When BeZn$_{2}$CdS$_{4}$ (P$\bar{4}$2m, no. 111) is calculated with r2SCAN, the direction-averaged optical dielectric constant is 5.361, the static refractive index n(0) averaged over directions is 2.315 and the birefringence (n$_{e}$ − n$_{o}$) is -0.022.
We ran AM05 on Cs2K2OIBr (I4mm) and found that its direction-averaged optical dielectric constant is 2.940 and its static refractive index n(0) averaged over directions is 1.715.
We ran PBEsol on BaLaCuS2Te (Cmcm) (remark: doubtful) and found that its direction-averaged optical dielectric constant is 6.901 and its static refractive index n(0) averaged over directions is 2.627.
When CaRhO$_{6}$I (P312, no. 149) (with the lattice vectors of BaRhO$_{6}$I) is calculated with LDA (remark: doubtful), the direction-averaged optical dielectric constant is 5.397 and the static refractive index n(0) averaged over directions is 2.323.